Calculated properties

[r²SCAN+rVV10] freestanding (001)-oriented tetragonal Hf0.5Zr0.5O2 (P42/nmc) thin film with a thickness of 6 cation layers, indices based on a 3.6 × 3.6 × 5.2 Å unit cell, layered Hf/Zr ordering, 2 adsorbed NH3 per face, 26 Å² surface cell (remark: not checked against measurements; it may have no barrier to the lower form; sensitive to the arrangement of H; only metastable): size of the vacuum-level shift from one face to the other = 0.00 eV, IP − IP_bare (each from the bulk valence band edge and averaged over both faces) = -3.54 eV
[ωB97M-V//r²SCAN+rVV10] β-Si3N4(0001) terminated with 6.0 NH2 and 6.0 NH groups per nm², reaction N-Hf(NH2)(NEtMe)2* + NH3 → N-Hf(NH2)2(NEtMe)* + HNEtMe (co-reactant's ligand exchange; following N-H* + Hf(NEtMe)4 → N-Hf(NEtMe)3* + HNEtMe and then N-Hf(NEtMe)3* + NH3 → N-Hf(NH2)(NEtMe)2* + HNEtMe; the grafted Hf is bonded to one NH and one NH2 of the surface), 1.50 nm² supercell (remark: r2SCAN+rVV10 missed its lab check on barriers): activation energy from the adsorbed state = 1.02 eV, energy of the transition state above the separated reactants = 0.46 eV, energy barrier of the reverse surface reaction, from adsorbed products = 0.56 eV, overall energy barrier including desorption (largest rise from any state to a later one) = 1.07 eV
[transition-state theory on r²SCAN+rVV10] clean Si(001)-2×1, strained by +1.5% in its plane, reaction Si2H6(g) → SiH3* + SiH3* (dissociative adsorption; the two halves go to the two atoms of one dimer) at whichever two nearby dimer atoms give the lowest path (bare Si and bare Si), 2.44 nm² cell (remark: this method missed its lab check on barriers; a lower path may exist): log10 k_ads→TS (k in s⁻¹) at 800 °C = 9.9, log10 k_ads→TS (k in s⁻¹) at 1000 °C = 10.4
[r²SCAN+rVV10//rev-vdW-DF2] reaction Ir(EtCp)(cod)* → Ir(cyclo[C(CHCH3)CHCHCHCH])(cod)* + H* on Ir(111) precovered with 3.7 NH per nm², 1.61 nm² cell, cod: 1,5-cyclooctadiene (remark: the same calculation in rev-vdW-DF2 missed its lab check on clean surfaces' barriers; the search may have missed a lower arrangement of the layer; it binds differently on the clean surface): ΔΔE_TS (covered − clean, each vs. gas phase) = 0.67 eV
[rev-vdW-DF2//r²SCAN+rVV10] F-substituted hydroxylated hexagonal La2O3(0001) (rearranged OH termination, 7.5 OH replaced per nm²), 1.20 nm² supercell: E_vac(modified) − E_vac(unmodified), each relative to the potential deep in the slab = 1.06 eV
[r²SCAN+rVV10] one Cu atom on free-standing single-layer h-BN with a one-ring hole of six atoms, mono-H-terminated at its 6 rim atoms, where the adatom comes to rest (remark: this method missed its lab check): absolute out-of-plane displacement from the sheet mid-plane = 1.64 Å
[DFT-r2SCAN] amorphous In-Zn-O with In:Zn = 1:5, Zn atom (bonded to 4 O; 3.68 Å from the defect) at an O vacancy holding two H (charge +2; as one H on metal and a hydroxyl; the missing O was bonded to 1 In and 3 Zn; nearest metals Zn at 1.9 Å, Zn at 2.2 Å, In at 2.3 Å, Zn at 2.8 Å and Zn at 3.1 Å) (remark: such values missed their lab check; a learned potential made the glass): ⁶⁷Zn quadrupole coupling constant (C_Q) = 17.9 MHz, electric-field-gradient (EFG) asymmetry η = 0.84
[DFT-HSE06] interstitial hydrogen in amorphous InGaZnO4 quenched at 270 K/ps, averaged across sites (remark: a learned potential made the glass; not checked against measurements; some of its traps are shallow in r2SCAN, and may ionise in a larger cell): ΔE(hydride → OH beside 2 trapped e⁻, q = -1) = -0.49 eV
[rev-vdW-DF2//r²SCAN+rVV10] Si0.5Ge0.5(100)-(2×1), with one Cl on each dimer atom, etch step (*Si)GeCl3 → *SiCl + GeCl2(g) (GeCl2 leaving; once the site has reacted with 2 HCl), at the Ge that starts bonded to Cl at 2.15, Cl at 2.16, Cl at 2.16 and Si at 2.45 Å, whose 2.16 Å bond breaks, whose 2.45 Å bond breaks, 1.22 nm² cell (remark: r2SCAN+rVV10 missed its lab check on barriers; includes the strain of a crowded layer; may include the relief of strain in an etched pit; one random arrangement of the alloy): backward activation energy E_a,b (adsorbed products as reference) = 1.00 eV
[RPBE on rescaled r²SCAN geometries] ZrB2 in P6/mmm, one H atom captured by the B monovacancy (remark: not checked against measurements): log₁₀ c_v for 50% H trapping at 100 °C (c_v in vacancies per host atom) = -26.0, log₁₀ c_v for 50% H trapping at 400 °C (c_v in vacancies per host atom) = -14.8, log₁₀ c_v for 50% H trapping at 800 °C (c_v in vacancies per host atom) = -9.6
[RPBE//rev-vdW-DF2] hydrogen abstraction from NH3* by acac*, yielding NH2* and Hacac*, on Mo(110), Hacac: acetylacetone (enol), acac: acetylacetonate (remark: not checked against measurements): energy of reaction with all species adsorbed separately = 0.61 eV
[DFT-PBEsol] Ti_Mo at the (112)[1-10] STGB in C11b MoSi2, number of solute atoms per unit GB area = 1.22 nm⁻² (remark: not checked against measurements): E_seg at the most stable site vs. the same site type in bulk MoSi2 (negative if bound) = -0.86 eV
[scalar-relativistic r²SCAN] an isolated pair of neutral Ne and Co atoms, lowest electronic state found, the interaction energy over the bare nuclei's repulsion (remark: not checked against measurements; r2SCAN's free Co atom has a configuration that isn't the lowest in CCSD(T)): φ(r = 2.2 Å) = 0.000105, φ(r = 2.4 Å) = 5.47e-05, φ(r = 2.6 Å) = 2.71e-05
[r²SCAN-D4//ωB97X-D3(BJ)] InF3-loss channel in gas-phase electron ionization of (InF3)2 yielding InF3⁺ and 2 electrons (remark: not checked against measurements): thermochemical threshold at 0 K = 14.68 eV
[scalar-relativistic LDA] isolated neutral Mn–La atom pair, lowest state found, impact parameter b = 0, vs. E_cm (remark: not checked against measurements): turning-point distance for a collision energy of 1000 eV = 0.617 Å, turning-point distance for a collision energy of 3000 eV = 0.4446 Å
[DFT-PBEsol] a 6-atom Ni cluster on a free monolayer of MoS2, with one top S in 16 missing, lowest form found, unreacted with the surface (remark: the same calculation in r2SCAN+rVV10 missed its lab check; the flat form isn't level): per-atom energy with the bulk metal as zero = 1.02 eV, energy released per atom on forming the adsorbed cluster from free gas-phase atoms (positive if exothermic) = 4.44 eV